DFT results

crystal	symmetry	functional	result
Ba₃In₂Pd₄Zn₂	P-3m1, No. 164	r2SCAN	electrons per atom (filled shells, In 5s) 1.4; band centre from the Fermi level (filled shells, In 5s) -5.27 eV; electrons per atom (filled shells, In 5p) 1.9; band centre from the Fermi level (filled shells, In 5p) -2.70 eV
Cl₆LiThTl	P-31c, No. 163	r2SCAN+rVV10	electrons per atom (filled shells, Tl 6s) 2.0; band centre from the valence band top (filled shells, Tl 6s) -2.70 eV; electrons per atom (filled shells, Tl 6p) 0.7; electrons per atom (filled shells, Th 6d) 2.0; electrons per atom (filled shells, Th 5f) 0.6; band centre from the valence band top (filled shells, Th 5f) -1.60 eV
Zr2NiRh	P21/m	r2SCAN	electrons per atom (filled shells, Zr 4d) 3.0; band centre from the Fermi level (filled shells, Zr 4d) -2.35 eV; electrons per atom (filled shells, Ni 3d) 8.8; band centre from the Fermi level (filled shells, Ni 3d) -2.11 eV; electrons per atom (filled shells, Rh 4d) 8.3; band centre from the Fermi level (filled shells, Rh 4d) -3.10 eV
Li2WO4-IV	C2/c	r2SCAN	electrons per atom (filled shells, W 5d) 3.1; band centre from the valence band top (filled shells, W 5d) -3.90 eV; electrons per atom (filled shells, O 2p) 5.0; band centre from the valence band top (filled shells, O 2p) -2.05 eV
Ca₂MgP₂	Cmc2₁, No. 36	r2SCAN	electrons per atom (filled shells, P 3p) 5.0; band centre from the valence band top (filled shells, P 3p) -1.45 eV
MoNa₂O₁₂Te₄	C2/c, No. 15	r2SCAN	electrons per atom (filled shells, O 2p) 5.0; band centre from the valence band top (filled shells, O 2p) -2.72 eV
digallium pentatelluride	C2/m, No. 12	r2SCAN+rVV10	electrons per atom (filled shells, Ga 4s) 1.2; band centre from the valence band top (filled shells, Ga 4s) -6.94 eV; electrons per atom (filled shells, Ga 4p) 1.8; electrons per atom (filled shells, Te 5s) 1.8; band centre from the valence band top (filled shells, Te 5s) -10.95 eV; electrons per atom (filled shells, Te 5p) 4.1
CCo₂Si₂Sr₂	C2/m, No. 12	r2SCAN	electrons per atom (filled shells, Co 3d) 7.9; band centre from the Fermi level (filled shells, Co 3d) -2.53 eV; electrons per atom (filled shells, Si 3p) 3.3; band centre from the Fermi level (filled shells, Si 3p) -2.76 eV; electrons per atom (filled shells, C 2p) 3.4; band centre from the Fermi level (filled shells, C 2p) -3.75 eV